Relaxed structures from a DFT study of interstitial Cu at the 90° Shockley partial in Ge (Fd-3m)

They can include metastable forms and reference structures, such as a clean host or a free molecule. Learned potentials proposed many of the starting structures, and made any amorphous part.

The defect in the dipole's cell (CuGe576, charge +1), relaxed in r2SCAN:
577
Lattice="19.6666 -19.7399 -0.006 21.9507 19.7399 -0.0039 0 0 16.0607" pbc="T T T"
Ge 24.109 -13.556 0.04
Ge 19.503 -12.735 0.038
Ge 26.375 -12.687 0.028
Ge 12.453 -10.287 0.036
Ge 19.464 -10.275 -0.006
Ge 14.795 -9.452 0
Ge 27.411 9.461 -0.003
Ge 29.751 10.29 0.033
Ge 15.838 12.705 0.03
Ge 22.712 12.748 0.039
Ge 18.108 13.567 0.042
Ge 25.024 13.569 0.049
Ge 21.944 -16.854 0.102
Ge 17.308 -16.016 0.094
Ge 17.193 -13.556 0.05
Ge 7.799 -6.944 0.057
Ge 10.131 -6.041 0.051
Ge 10.118 -3.518 0.073
Ge 33.152 -3.02 0.089
Ge 5.277 -2.868 0.116
Ge 36.956 2.881 0.108
Ge 9.04 3.03 0.116
Ge 32.193 3.529 0.072
Ge 4.545 3.731 0.102
Ge 32.063 6.066 0.053
Ge 34.417 6.942 0.052
Ge 18.012 16.018 0.099
Ge 24.922 16.03 0.095
Ge 20.279 16.867 0.104
Ge 39.641 -0.411 0.198
Ge 2.591 0.425 0.204
Cu 31.298 1.238 0.221
Ge 4.944 -0.408 0.27
Ge 37.29 0.422 0.267
Ge 32.815 -0.618 0.541
Ge 9.486 0.652 0.549
Ge 30.238 -0.649 1.522
Ge 11.861 0.669 1.492
Ge 16.44 -0.414 1.762
Ge 23.367 -0.406 1.83
Ge 18.799 0.416 1.825
Ge 25.718 0.434 1.791
Ge 29.777 -10.223 1.934
Ge 32.09 -7.088 1.93
Ge 25.228 -6.984 1.939
Ge 20.661 -6.163 1.941
Ge 27.533 -6.18 1.916
Ge 20.764 -3.701 1.9
Ge 27.585 -3.735 1.88
Ge 13.726 -3.629 1.898
Ge 29.92 -3.062 1.862
Ge 16.128 -2.863 1.891
Ge 23.096 -2.86 1.89
Ge 19.093 2.868 1.887
Ge 26.045 2.882 1.895
Ge 12.307 3.05 1.863
Ge 21.425 3.712 1.899
Ge 28.444 3.656 1.931
Ge 14.619 3.756 1.875
Ge 14.678 6.196 1.917
Ge 21.538 6.174 1.941
Ge 16.977 7.001 1.94
Ge 10.122 7.102 1.935
Ge 12.434 10.237 1.939
Ge 22.962 -12.728 2.041
Ge 15.974 -10.269 2.013
Ge 22.92 -10.272 1.994
Ge 18.303 -9.452 1.996
Ge 11.289 -9.424 2.046
Ge 25.212 -9.43 1.98
Ge 18.331 -6.988 1.952
Ge 11.303 -6.912 2.046
Ge 34.357 -6.231 2.032
Ge 13.661 -6.115 1.96
Ge 28.53 6.138 1.962
Ge 7.852 6.258 2.047
Ge 23.867 7.002 1.953
Ge 16.999 9.447 1.982
Ge 30.919 9.432 2.041
Ge 23.905 9.467 1.996
Ge 19.291 10.286 1.995
Ge 26.234 10.283 2.01
Ge 19.255 12.741 2.043
Ge 18.494 -16.846 2.112
Ge 20.783 -16.015 2.101
Ge 13.682 -13.583 2.074
Ge 20.669 -13.559 2.053
Ge 16.006 -12.74 2.052
Ge 6.587 -6.145 2.07
Ge 34.297 -3.793 2.096
Ge 6.508 -3.67 2.11
Ge 36.531 -2.888 2.11
Ge 8.826 -2.768 2.12
Ge 5.691 2.897 2.12
Ge 35.752 3.686 2.115
Ge 7.912 3.827 2.111
Ge 30.894 6.918 2.059
Ge 26.212 12.756 2.05
Ge 21.548 13.572 2.053
Ge 21.442 16.029 2.103
Ge 23.733 16.859 2.112
Ge 1.48 -0.417 2.206
Ge 40.752 0.431 2.199
Ge 33.442 2.779 2.15
Ge 36.194 -0.439 2.306
Ge 6.052 0.445 2.301
Ge 8.432 -0.324 2.486
Ge 33.822 0.33 2.519
Ge 12.925 -0.311 3.574
Ge 29.224 0.331 3.608
Ge 15.322 0.426 3.745
Ge 19.911 -0.418 3.842
Ge 26.839 -0.418 3.766
Ge 22.259 0.431 3.846
Ge 28.63 -9.445 3.945
Ge 28.629 -7.026 3.928
Ge 30.946 -6.329 3.926
Ge 24.112 -6.148 3.942
Ge 30.959 -3.927 3.906
Ge 17.275 -3.699 3.906
Ge 24.209 -3.69 3.899
Ge 19.634 -2.873 3.904
Ge 26.527 -2.864 3.881
Ge 12.557 -2.761 3.897
Ge 29.646 2.772 3.902
Ge 15.667 2.872 3.874
Ge 22.55 2.885 3.905
Ge 17.984 3.7 3.899
Ge 24.907 3.714 3.913
Ge 11.258 3.933 3.895
Ge 18.089 6.159 3.942
Ge 11.262 6.335 3.931
Ge 13.577 7.037 3.929
Ge 13.579 9.456 3.948
Ge 26.374 -12.688 4.043
Ge 19.465 -10.273 4.009
Ge 26.34 -10.255 3.992
Ge 14.796 -9.448 4.015
Ge 21.776 -9.445 3.996
Ge 14.823 -6.964 3.972
Ge 21.802 -6.986 3.953
Ge 17.176 -6.165 3.955
Ge 25.02 6.18 3.957
Ge 20.399 6.998 3.954
Ge 27.373 6.981 3.977
Ge 20.433 9.458 3.997
Ge 27.41 9.464 4.015
Ge 15.867 10.273 3.991
Ge 22.743 10.286 4.01
Ge 29.752 10.29 4.05
Ge 15.836 12.71 4.041
Ge 21.944 -16.854 4.118
Ge 17.313 -16.015 4.115
Ge 17.193 -13.555 4.067
Ge 24.108 -13.557 4.055
Ge 19.504 -12.733 4.054
Ge 12.456 -10.281 4.052
Ge 7.799 -6.945 4.072
Ge 10.131 -6.041 4.066
Ge 10.119 -3.518 4.088
Ge 33.173 -3.015 4.127
Ge 5.277 -2.869 4.132
Ge 36.964 2.878 4.137
Ge 9.041 3.03 4.13
Ge 32.094 3.525 4.087
Ge 4.545 3.73 4.117
Ge 32.08 6.048 4.07
Ge 34.413 6.954 4.069
Ge 22.712 12.748 4.054
Ge 18.107 13.568 4.057
Ge 25.024 13.568 4.064
Ge 18.008 16.019 4.116
Ge 24.922 16.029 4.111
Ge 20.277 16.866 4.119
Ge 39.644 -0.413 4.215
Ge 2.591 0.424 4.22
Ge 4.944 -0.408 4.285
Ge 37.294 0.42 4.288
Ge 32.718 -0.642 4.571
Ge 9.487 0.652 4.564
Ge 30.337 -0.655 5.508
Ge 11.861 0.669 5.506
Ge 16.438 -0.413 5.779
Ge 23.38 -0.404 5.845
Ge 18.796 0.417 5.843
Ge 25.735 0.43 5.794
Ge 29.776 -10.225 5.95
Ge 32.09 -7.091 5.945
Ge 27.527 -6.185 5.931
Ge 20.768 -3.7 5.914
Ge 27.584 -3.746 5.893
Ge 13.726 -3.628 5.914
Ge 29.895 -3.037 5.877
Ge 16.127 -2.862 5.907
Ge 23.101 -2.857 5.904
Ge 19.091 2.869 5.904
Ge 26.067 2.877 5.906
Ge 12.307 3.05 5.877
Ge 28.472 3.646 5.913
Ge 21.422 3.713 5.917
Ge 14.618 3.757 5.89
Ge 14.678 6.196 5.932
Ge 15.973 -10.27 6.027
Ge 22.919 -10.274 6.009
Ge 18.303 -9.453 6.011
Ge 25.209 -9.433 5.995
Ge 18.333 -6.988 5.967
Ge 25.227 -6.988 5.954
Ge 20.662 -6.161 5.956
Ge 13.662 -6.113 5.975
Ge 28.543 6.129 5.974
Ge 21.537 6.174 5.957
Ge 16.976 7.003 5.954
Ge 23.866 7.002 5.97
Ge 10.122 7.101 5.951
Ge 16.998 9.45 5.995
Ge 23.905 9.467 6.012
Ge 12.433 10.235 5.954
Ge 19.29 10.287 6.01
Ge 26.234 10.284 6.027
Ge 18.497 -16.847 6.13
Ge 20.784 -16.016 6.118
Ge 13.677 -13.585 6.085
Ge 20.669 -13.56 6.068
Ge 16.002 -12.743 6.067
Ge 22.961 -12.729 6.056
Ge 11.289 -9.421 6.06
Ge 11.303 -6.911 6.061
Ge 34.36 -6.245 6.053
Ge 6.587 -6.145 6.085
Ge 34.305 -3.814 6.119
Ge 6.509 -3.67 6.125
Ge 36.527 -2.886 6.127
Ge 8.827 -2.768 6.135
Ge 33.391 2.777 6.133
Ge 5.693 2.896 6.135
Ge 35.712 3.681 6.118
Ge 7.913 3.826 6.126
Ge 7.852 6.257 6.062
Ge 30.904 6.923 6.061
Ge 30.921 9.433 6.058
Ge 19.254 12.742 6.059
Ge 26.212 12.756 6.066
Ge 21.547 13.573 6.068
Ge 21.44 16.029 6.119
Ge 23.732 16.858 6.127
Ge 1.48 -0.418 6.222
Ge 40.752 0.43 6.216
Ge 36.167 -0.435 6.31
Ge 6.054 0.445 6.316
Ge 8.433 -0.325 6.5
Ge 33.786 0.335 6.5
Ge 12.923 -0.31 7.589
Ge 29.272 0.324 7.589
Ge 26.873 -0.415 7.763
Ge 15.319 0.427 7.76
Ge 28.63 -7.026 7.942
Ge 30.945 -6.324 7.939
Ge 30.951 -3.923 7.905
Ge 17.277 -3.698 7.92
Ge 24.214 -3.688 7.913
Ge 19.636 -2.872 7.917
Ge 26.531 -2.861 7.889
Ge 12.556 -2.76 7.913
Ge 19.915 -0.417 7.856
Ge 22.266 0.431 7.857
Ge 29.651 2.773 7.905
Ge 15.665 2.873 7.89
Ge 22.559 2.885 7.917
Ge 17.981 3.702 7.913
Ge 24.919 3.713 7.92
Ge 11.258 3.933 7.911
Ge 11.262 6.334 7.946
Ge 13.577 7.036 7.944
Ge 19.465 -10.273 8.024
Ge 26.34 -10.255 8.007
Ge 14.796 -9.447 8.03
Ge 21.776 -9.445 8.011
Ge 28.63 -9.444 7.96
Ge 14.824 -6.963 7.986
Ge 21.803 -6.985 7.968
Ge 17.177 -6.164 7.969
Ge 24.113 -6.146 7.956
Ge 18.087 6.161 7.957
Ge 25.025 6.178 7.97
Ge 20.397 6.999 7.969
Ge 27.379 6.977 7.985
Ge 13.58 9.454 7.964
Ge 20.432 9.458 8.012
Ge 27.413 9.461 8.029
Ge 15.869 10.267 8.01
Ge 22.743 10.287 8.024
Ge 21.949 -16.854 8.132
Ge 17.299 -16.017 8.124
Ge 17.191 -13.557 8.08
Ge 24.109 -13.557 8.07
Ge 19.502 -12.734 8.068
Ge 26.375 -12.688 8.058
Ge 12.457 -10.28 8.066
Ge 7.799 -6.944 8.087
Ge 10.131 -6.04 8.081
Ge 10.119 -3.517 8.103
Ge 33.169 -3.016 8.135
Ge 5.278 -2.869 8.147
Ge 36.943 2.879 8.138
Ge 9.04 3.03 8.146
Ge 32.092 3.53 8.096
Ge 4.548 3.73 8.132
Ge 32.081 6.052 8.078
Ge 34.413 6.956 8.081
Ge 29.752 10.292 8.064
Ge 15.838 12.701 8.061
Ge 22.712 12.748 8.069
Ge 18.105 13.569 8.072
Ge 25.024 13.569 8.08
Ge 18.007 16.021 8.13
Ge 24.922 16.03 8.125
Ge 20.276 16.866 8.135
Ge 39.632 -0.413 8.226
Ge 2.595 0.425 8.233
Ge 4.947 -0.409 8.3
Ge 37.276 0.419 8.293
Ge 32.726 -0.639 8.576
Ge 9.486 0.652 8.58
Ge 30.347 -0.661 9.511
Ge 11.86 0.669 9.523
Ge 16.437 -0.413 9.792
Ge 25.751 0.426 9.793
Ge 27.527 -6.185 9.944
Ge 20.769 -3.699 9.928
Ge 27.584 -3.746 9.902
Ge 13.726 -3.628 9.928
Ge 29.897 -3.04 9.884
Ge 16.128 -2.862 9.921
Ge 23.1 -2.856 9.915
Ge 23.39 -0.404 9.854
Ge 18.794 0.418 9.854
Ge 19.091 2.87 9.916
Ge 26.072 2.874 9.918
Ge 12.306 3.05 9.894
Ge 28.477 3.642 9.917
Ge 21.423 3.713 9.926
Ge 14.617 3.757 9.907
Ge 14.677 6.196 9.948
Ge 15.974 -10.269 10.041
Ge 22.919 -10.274 10.023
Ge 29.776 -10.225 9.965
Ge 18.303 -9.452 10.026
Ge 25.209 -9.433 10.01
Ge 32.089 -7.092 9.957
Ge 18.333 -6.987 9.982
Ge 25.227 -6.988 9.968
Ge 20.663 -6.161 9.971
Ge 13.662 -6.113 9.989
Ge 28.545 6.127 9.986
Ge 21.538 6.175 9.971
Ge 16.976 7.001 9.971
Ge 23.867 7.002 9.98
Ge 10.121 7.101 9.966
Ge 16.999 9.447 10.013
Ge 23.905 9.467 10.026
Ge 12.433 10.235 9.969
Ge 19.29 10.287 10.025
Ge 26.234 10.284 10.039
Ge 18.496 -16.846 10.135
Ge 20.784 -16.015 10.128
Ge 13.678 -13.583 10.097
Ge 20.669 -13.559 10.082
Ge 16.003 -12.742 10.081
Ge 22.961 -12.729 10.071
Ge 11.29 -9.42 10.074
Ge 11.303 -6.91 10.076
Ge 34.358 -6.245 10.068
Ge 6.588 -6.146 10.101
Ge 34.3 -3.813 10.128
Ge 6.508 -3.67 10.141
Ge 36.523 -2.886 10.141
Ge 33.394 2.779 10.138
Ge 35.714 3.683 10.13
Ge 7.913 3.826 10.142
Ge 7.851 6.257 10.077
Ge 30.905 6.924 10.07
Ge 30.921 9.433 10.072
Ge 19.255 12.741 10.072
Ge 26.212 12.756 10.081
Ge 21.547 13.572 10.083
Ge 21.443 16.028 10.132
Ge 23.733 16.858 10.141
Ge 8.826 -2.768 10.151
Ge 1.482 -0.418 10.232
Ge 40.755 0.431 10.221
Ge 5.693 2.896 10.151
Ge 36.168 -0.435 10.325
Ge 6.053 0.445 10.332
Ge 8.432 -0.325 10.517
Ge 33.786 0.337 10.511
Ge 12.924 -0.311 11.605
Ge 29.274 0.315 11.59
Ge 26.872 -0.42 11.771
Ge 15.321 0.426 11.775
Ge 30.948 -3.928 11.914
Ge 17.276 -3.698 11.935
Ge 24.21 -3.689 11.925
Ge 19.635 -2.873 11.931
Ge 26.527 -2.864 11.898
Ge 12.557 -2.761 11.928
Ge 19.912 -0.418 11.866
Ge 22.261 0.431 11.861
Ge 29.665 2.761 11.903
Ge 15.666 2.872 11.905
Ge 22.552 2.884 11.928
Ge 17.983 3.7 11.928
Ge 24.91 3.713 11.923
Ge 11.258 3.933 11.927
Ge 19.466 -10.272 12.039
Ge 26.34 -10.255 12.022
Ge 14.797 -9.446 12.044
Ge 21.776 -9.445 12.026
Ge 28.629 -9.444 11.974
Ge 14.824 -6.962 12.001
Ge 21.803 -6.985 11.983
Ge 28.629 -7.026 11.955
Ge 30.945 -6.328 11.952
Ge 17.177 -6.164 11.984
Ge 24.113 -6.147 11.97
Ge 18.088 6.159 11.973
Ge 25.022 6.178 11.982
Ge 11.262 6.335 11.962
Ge 13.576 7.037 11.961
Ge 20.398 6.998 11.983
Ge 27.375 6.979 11.993
Ge 13.579 9.456 11.979
Ge 20.433 9.458 12.027
Ge 27.411 9.462 12.042
Ge 15.868 10.269 12.026
Ge 22.743 10.287 12.039
Ge 21.944 -16.854 12.146
Ge 17.312 -16.014 12.133
Ge 17.194 -13.554 12.094
Ge 24.108 -13.558 12.085
Ge 19.504 -12.733 12.083
Ge 26.374 -12.689 12.073
Ge 12.458 -10.279 12.08
Ge 7.8 -6.945 12.103
Ge 10.131 -6.041 12.097
Ge 10.119 -3.518 12.119
Ge 33.164 -3.016 12.145
Ge 36.962 2.882 12.141
Ge 32.103 3.534 12.104
Ge 4.545 3.73 12.147
Ge 32.084 6.054 12.087
Ge 34.416 6.958 12.094
Ge 29.752 10.289 12.078
Ge 15.839 12.704 12.075
Ge 22.712 12.748 12.084
Ge 18.107 13.568 12.086
Ge 25.024 13.569 12.095
Ge 18.011 16.019 12.139
Ge 24.922 16.03 12.141
Ge 20.28 16.865 12.148
Ge 5.277 -2.868 12.162
Ge 39.649 -0.413 12.234
Ge 2.59 0.424 12.249
Ge 9.041 3.03 12.162
Ge 4.944 -0.408 12.316
Ge 37.303 0.424 12.291
Ge 32.725 -0.638 12.593
Ge 9.486 0.652 12.595
Ge 30.332 -0.669 13.523
Ge 11.861 0.669 13.538
Ge 16.439 -0.414 13.808
Ge 25.726 0.43 13.787
Ge 20.766 -3.7 13.943
Ge 27.572 -3.748 13.914
Ge 13.726 -3.629 13.944
Ge 29.885 -3.048 13.89
Ge 16.128 -2.863 13.936
Ge 23.098 -2.859 13.929
Ge 23.371 -0.406 13.863
Ge 18.798 0.416 13.869
Ge 19.092 2.868 13.932
Ge 26.049 2.876 13.927
Ge 12.307 3.05 13.909
Ge 28.449 3.649 13.875
Ge 21.424 3.712 13.942
Ge 14.619 3.756 13.921
Ge 22.918 -10.275 14.039
Ge 29.777 -10.222 13.98
Ge 18.305 -9.451 14.042
Ge 25.209 -9.434 14.025
Ge 32.091 -7.087 13.972
Ge 18.333 -6.987 13.997
Ge 25.224 -6.99 13.983
Ge 20.662 -6.162 13.986
Ge 27.525 -6.187 13.959
Ge 13.662 -6.115 14.005
Ge 28.535 6.133 13.997
Ge 14.678 6.196 13.963
Ge 21.538 6.174 13.986
Ge 16.977 7.001 13.986
Ge 23.867 7.002 13.995
Ge 10.122 7.103 13.982
Ge 16.999 9.447 14.028
Ge 23.905 9.467 14.041
Ge 12.434 10.238 13.985
Ge 19.291 10.287 14.04
Ge 20.782 -16.016 14.145
Ge 13.685 -13.576 14.109
Ge 20.668 -13.56 14.097
Ge 16.009 -12.737 14.097
Ge 22.96 -12.73 14.086
Ge 15.976 -10.266 14.057
Ge 11.29 -9.424 14.09
Ge 11.303 -6.912 14.092
Ge 34.361 -6.24 14.083
Ge 6.587 -6.145 14.116
Ge 34.306 -3.803 14.135
Ge 33.442 2.795 14.129
Ge 35.751 3.695 14.136
Ge 7.852 6.258 14.092
Ge 30.899 6.916 14.077
Ge 30.92 9.431 14.089
Ge 26.234 10.283 14.054
Ge 19.255 12.742 14.087
Ge 26.212 12.756 14.096
Ge 21.548 13.572 14.098
Ge 21.442 16.029 14.148
Ge 18.493 -16.846 14.154
Ge 6.508 -3.67 14.156
Ge 36.537 -2.889 14.154
Ge 8.826 -2.768 14.166
Ge 40.749 0.43 14.241
Ge 5.691 2.897 14.165
Ge 7.912 3.827 14.157
Ge 23.732 16.859 14.157
Ge 1.479 -0.417 14.251
Ge 36.222 -0.436 14.325
Ge 6.052 0.445 14.347
Ge 8.431 -0.324 14.532
Ge 33.855 0.346 14.483
Ge 12.925 -0.311 15.62
Ge 29.132 0.262 15.575
Ge 26.751 -0.447 15.802
Ge 15.322 0.426 15.79
Ge 30.937 -3.921 15.919
Ge 24.194 -3.702 15.945
Ge 19.635 -2.874 15.947
Ge 26.511 -2.892 15.92
Ge 12.557 -2.761 15.943
Ge 19.914 -0.419 15.883
Ge 22.265 0.43 15.882
Ge 29.502 2.793 15.924
Ge 15.667 2.872 15.92
Ge 22.553 2.884 15.946
Ge 17.984 3.699 15.944
Ge 24.912 3.715 15.947
Ge 11.258 3.933 15.941
Ge 26.34 -10.253 16.037
Ge 21.774 -9.449 16.041
Ge 28.63 -9.442 15.99
Ge 14.821 -6.966 16.017
Ge 21.797 -6.991 15.999
Ge 28.629 -7.021 15.972
Ge 30.948 -6.327 15.97
Ge 17.175 -6.166 16
Ge 24.106 -6.157 15.986
Ge 17.275 -3.699 15.95
Ge 18.089 6.159 15.988
Ge 25.02 6.18 15.998
Ge 11.262 6.335 15.977
Ge 13.577 7.037 15.975
Ge 20.399 6.998 15.999
Ge 27.374 6.976 16.013
Ge 13.58 9.456 15.994
Ge 20.433 9.458 16.043
Ge 15.868 10.269 16.04
Ge 22.743 10.286 16.054
